Calculated properties

- Co(CH2CHCH2)(CO)3/O2 thermal ALD process for Co on Co(0001), doses: 10 Pa for 2 s then 100 Pa for 10 s, with 5 s purges: a mean-field microkinetic model on rev-vdW-DF2 (worse than guessing on published processes) (remark: this model missed its lab check; the growth of metal is probably false, as such processes give oxides; may miss an oxide, with no Hubbard U; the model has no sink for the precursor's carbon, so any that stays limits growth; no sign that the precursor is stable; saturation is unsure, as dense layers rebuild the surface; rests on which adsorbates are assumed to crowd each other; the precursor may go on decomposing, so the real window may end far lower; the film may be impure) atomic layer deposition window, upper temperature (scanned 50–400 °C) 400 °C
- β-Si3N4(0001) with 6.0 NH2 and 6.0 NH per nm², band of the C-H stretch of CH bonded to two C and Ru (the lower in wavenumber of 2 such; 2 modes per cell) at the reacting site after the step Ru(chd)(CO)3 → Ru(chd)(CO)2* + CO (chd = 1,3-cyclohexadiene), 1.5 nm² cell: DFT (PBEsol) (remark: such values missed their lab check in r2SCAN+rVV10; the product may have lower forms) harmonic band position averaged over modes with intensities as weights 3046 cm⁻¹
- amorphous Ga-Zn oxide (Ga:Zn = 5:1), Ga atom (bonded to 4 O; 2.45 Å from the defect) at interstitial H (charge -1; as H on metal; nearest metals Ga at 1.5 Å, Ga at 2.5 Å, Ga at 2.8 Å, Ga at 2.9 Å and Ga at 2.9 Å): DFT (r2SCAN) (remark: such values missed their lab check; a learned potential made the glass; usually not the lowest form at this charge; includes a lasting rearrangement of the glass) nuclear quadrupole coupling constant C_Q of ⁷¹Ga -20.4 MHz, η_Q 0.49
- ZrSi2 in Cmcm, orthorhombic, Fe diffusion by exchange with a vacancy, on Zr's site, paired with a Zr vacancy, axes c < a < b: DFT (r2SCAN) net atomic charge of Fe from Bader analysis, lowest-energy state -1.01 e, magnetic moment of the iron atom in the minimum-energy configuration 0 μ_B, relaxation volume in the lowest-energy state -7.3 Å3, closest Fe-Si contact in the lowest-energy structure 2.19 Å
- amorphous ternary oxide containing gallium and zinc in a mole ratio of 1 to 1, O atom (neighbours Ga at 1.90 Å (which has 3 O), Ga at 1.95 Å (4 O), Zn at 1.99 Å (4 O), Zn at 2.15 Å (4 O); 1.58 Å from the defect) at an O vacancy (charge +1; the missing O was bonded to 2 Ga and 1 Zn; nearest metals Ga at 1.6 Å, Ga at 2.0 Å, Zn at 2.4 Å, Zn at 3.1 Å and Zn at 3.2 Å): HSE06 on r2SCAN geometries (remark: a learned potential made the glass; this form is never the stable one in HSE06) spin-up minus spin-down s-electron count in the atomic PAW sphere 0.006 electrons, p-orbital spin population in the atom's PAW sphere 0.048 electrons
- SiO2(101) (α-cristobalite, single SiOH: 4.9 nm⁻²), C atom (in C10H10LaO3; bonded to H and 2 C; C-C 1.38 to 1.49 Å) of the adsorbed product of the step O-La(C5H5)2* + O3 → O-La(C5H5)(C5H5O3)* (earlier: LaCp3 binds at O-H and loses Cp as CpH), adsorption density 0.61 nm⁻²: HSE06 ΔSCF on r2SCAN+rVV10 geometries (remark: its lab check passed, but had no case like this; the product may have lower forms; less sure, as electrons probably drifted into a level that the hole pulls down) C 1s BE (vs. E_vac of the adsorbate-free surface, one-point calibration to experiment) 288.64 eV
- a-InGaZnO4, In atom (bonded to 5 O; 3.54 Å from the defect) at an O vacancy with one H 4.0 Å away (charge -1; as H on metal; the missing O was bonded to 1 In, 1 Ga and 1 Zn; the metals nearest to the vacant site are Ga at 1.4 Å, In at 1.7 Å, Zn at 2.2 Å, Zn at 3.3 Å and In at 3.5 Å): LAK on r2SCAN geometries (remark: such values missed their lab check, which had only other elements; a learned potential made the glass; metals trap two of the electrons, and in HSE06 such forms are almost never as stable as charge +1) ¹¹⁵In C_Q -185 MHz
- amorphous Ga-Zn oxide (Ga:Zn = 1:5), Ga atom (with a share of the trapped electrons; neighbours O at 1.86, 1.90 and 1.92 Å; nearest metal Ga at 2.55 Å; 1.46 Å from the defect) at an O vacancy (charge 0; the missing O was bonded to 2 Ga and 1 Zn; nearest metals Ga at 1.5 Å, Ga at 1.5 Å, Zn at 2.1 Å, Zn at 3.0 Å and Zn at 3.4 Å): DFT (r2SCAN) (remark: a learned potential made the glass) n_s(defect) − n_s(no defect) within the same atom's sphere 0.07
- amorphous ternary oxide containing indium and zinc in a mole ratio of 5 to 1, In atom (bonded to 5 O at 2.10 to 2.14 Å), melt-quench model no. 7, without defects: r2SCAN with semicore states (remark: such values missed their lab check, which had only other elements; a learned potential made the glass) ¹¹⁵In C_Q 324 MHz
- a single S adatom on bare wurtzite ZnO(10-10): r2SCAN+rVV10 (remark: not checked against measurements) adatom adsorption energy, E_ads = E(slab+atom) − E(slab) − E(atom) -2.487 eV
- gaseous Fe(C12H13)(C5H5) (C12H13 has SMILES C1=CC(CCc2ccc[cH-]2)=CC1), of the crystal in space group P21/c, Z = 4 (primitive cell), ordered model of a disordered structure: rev-vdW-DF2 dipole moment μ 0.48 D, mean Fe-C bond length 2.033 Å
- GaN in P6_3mc, hexagonal, yttrium on the gallium sublattice at a threading edge dislocation with b = 1/3⟨11-20⟩, Burgers vector 1/3⟨11-20⟩, line along [0001], glide plane (1-100), core structure: 5/7 ring, one defect per 10.4 Å of line: DFT (r2SCAN) d_min(Y–X) in bulk, X = any neighboring atom, charge state 0 2.18 Å, Löwdin charge of Y in the bulk, charge state 0 1.07 e, relaxation volume in the bulk, charge state 0 11.4 Å3